First-principles data

- B20 OsSi (001) surface, film thickness 7.1 Å: PW91 work function 4.9 eV
- gray tin (Sn), (001) surface plane, d_slab = 4.9 Å, hydrogen termination: DFT-PBEsol ionization potential 5.4 eV
- orthorhombic ordered NbAs0.5P0.5 (space group Imm2, #44): PET-OMat-S (machine-learned potential) volume 17 Å³ per atom
- orthorhombic PtPdSi2 (space group Pmc21, #26), with +2.4% equibiaxial strain parallel to (010) in the ordered crystal's frame: DFT-PBE density of states within about 0.4 eV of the Fermi level 0.254 states/eV per atom
- tetragonal WGeSi (100) surface (space group I4mm, #107), film thickness 8.1 Å: DFT-PBEsol density of states within about 0.2 eV of the Fermi level 0.548 states/eV per atom
- monoclinic VReSi4 (100) surface (space group C2/m, #12), film thickness 11.6 Å: DFT-PBEsol density of states within about 0.2 eV of the Fermi level 0.566 states/eV per atom
- monoclinic SnGe5 (110) surface (space group C2/m, #12), d_slab = 7.9 Å, hydrogen termination: DFT-PBE distance between the film's outermost nuclei other than H 7.323 Å, shortest distance between two atoms other than H 2.463 Å
- orthorhombic CoNiGeSi (space group Pmm2, #25): SevenNet-0 (machine-learned potential) (remark: doubtful: it relaxed to a cell whose proportions differ from the given one's by over 8%) energy of formation -0.3 eV per atom